The (0001) facet of AlCHf2 MAX phase [P63/mmc, no. 194] was studied in r2SCAN meta-GGA (remark: on the Hf side of (0001), next to Hf), where its ΔE‡_diss from CH4(g) (r²SCAN) equals 0.249 eV, its r2SCAN dissociative adsorption energy of CH4 (adjacent fragments) equals -2.56 eV and its r2SCAN saddle-point energy for CH4 dissociation equals 0.25 eV. Within r2SCAN meta-GGA, the (0001) facet of Ba2Cu2Mg [R-3m, no. 166] (remark: on (0001), C next to Ba, H to Ba and Cu) is found to have a ΔE‡_diss from CH4(g) (r²SCAN) of 1.124 eV, a r2SCAN dissociative adsorption energy of CH4 (adjacent fragments) of -0.05 eV and a r2SCAN saddle-point energy for CH4 dissociation of 1.12 eV. Within r2SCAN meta-GGA, the (10-11) facet of MgNi3P4Rh3 [P-6m2, no. 187] (remark: on the MgRh side of (10−11), next to Rh) is found to have a ΔE‡_diss from CH4(g) (r²SCAN) of 0.636 eV, a dissociation barrier of adsorbed CH4 (r2SCAN) of 0.86 eV, a r2SCAN saddle-point energy for CH4 dissociation of 0.64 eV and a r2SCAN dissociative adsorption energy of CH4 (adjacent fragments) of 0.09 eV. The (001) surface of Sc2O [I41/amd] was studied in r2SCAN meta-GGA (remark: on (001), next to Sc), where its ΔE‡_diss from CH4(g) (r²SCAN) equals 0.629 eV, its r2SCAN dissociative adsorption energy of CH4 (adjacent fragments) equals -1.48 eV and its r2SCAN saddle-point energy for CH4 dissociation equals 0.63 eV. Within r2SCAN meta-GGA, the (10-10) facet of NbP [P-6m2, no. 187] (remark: on the Nb side of (10−10), next to Nb) is found to have a ΔE‡_diss from CH4(g) (r²SCAN) of 0.06 eV, a dissociation barrier of adsorbed CH4 (r2SCAN) of 0.33 eV, a r2SCAN saddle-point energy for CH4 dissociation of 0.06 eV and a r2SCAN dissociative adsorption energy of CH4 (adjacent fragments) of -1.26 eV. Within r2SCAN meta-GGA, the (100) facet of Cu2MnTe2 [F-43m, no. 216] (remark: on (100), next to Mn) is found to have a ΔE‡_diss from CH4(g) (r²SCAN) of 1.859 eV and a r2SCAN saddle-point energy for CH4 dissociation of 1.86 eV. Within r2SCAN meta-GGA, the (110) facet of CoCuSn2Zr2 [I-42d, no. 122] (remark: on (110), C next to Co and Zr, H to Co) is found to have a ΔE‡_diss from CH4(g) (r²SCAN) of 0.074 eV, a dissociation barrier of adsorbed CH4 (r2SCAN) of 0.40 eV and a r2SCAN saddle-point energy for CH4 dissociation of 0.07 eV. Within r2SCAN meta-GGA, the (0001) surface of Ti5Ta [P-62m] (remark: on the Ti side of (0001), next to Ti) is found to have a ΔE‡_diss from CH4(g) (r²SCAN) of 0.177 eV, a dissociation barrier of adsorbed CH4 (r2SCAN) of 0.33 eV, a r2SCAN saddle-point energy for CH4 dissociation of 0.18 eV and a r2SCAN dissociative adsorption energy of CH4 (adjacent fragments) of -1.61 eV. Within r2SCAN meta-GGA, the (111) facet of Ga2LiRh [Fm-3m, no. 225] (remark: on (111), C nearest to Ga, H to Ga, Li and Rh) is found to have a ΔE‡_diss from CH4(g) (r²SCAN) of 1.67 eV, a dissociation barrier of adsorbed CH4 (r2SCAN) of 1.79 eV and a r2SCAN saddle-point energy for CH4 dissociation of 1.67 eV. The (100) facet of Cl3La3Pt [I4132, no. 214] was studied in r2SCAN meta-GGA (remark: on (100), C next to La, H to La and Pt), where its ΔE‡_diss from CH4(g) (r²SCAN) equals 0.616 eV, its dissociation barrier of adsorbed CH4 (r2SCAN) equals 0.83 eV, its r2SCAN saddle-point energy for CH4 dissociation equals 0.62 eV and its r2SCAN dissociative adsorption energy of CH4 (adjacent fragments) equals -0.76 eV. The (110) facet of IrNi3Sc4 [Im-3m, no. 229] was studied in r2SCAN meta-GGA (remark: on the ScNi side of (110), C next to Sc, H to Ni and Sc), where its ΔE‡_diss from CH4(g) (r²SCAN) equals 0.496 eV, its dissociation barrier of adsorbed CH4 (r2SCAN) equals 0.61 eV and its r2SCAN saddle-point energy for CH4 dissociation equals 0.50 eV. Within r2SCAN meta-GGA, the (001) facet of Ca7O2Sb3 [I4/mmm, no. 139] (remark: on the Ca2O side of (001), next to Ca) is found to have a ΔE‡_diss from CH4(g) (r²SCAN) of 1.022 eV, a r2SCAN dissociative adsorption energy of CH4 (adjacent fragments) of -0.57 eV and a r2SCAN saddle-point energy for CH4 dissociation of 1.02 eV. The (110) facet of Au2MgTi [Fm-3m, no. 225] was studied in r2SCAN meta-GGA (remark: on (110), C next to Ti, H to Au and Ti), where its ΔE‡_diss from CH4(g) (r²SCAN) equals 0.584 eV, its dissociation barrier of adsorbed CH4 (r2SCAN) equals 0.81 eV and its r2SCAN saddle-point energy for CH4 dissociation equals 0.58 eV. The (01-12) facet of corundum-type In2S3 was studied in r2SCAN meta-GGA (remark: on (01−12), C next to In, H to In and S), where its ΔE‡_diss from CH4(g) (r²SCAN) equals 1.53 eV, its dissociation barrier of adsorbed CH4 (r2SCAN) equals 1.62 eV and its r2SCAN saddle-point energy for CH4 dissociation equals 1.53 eV.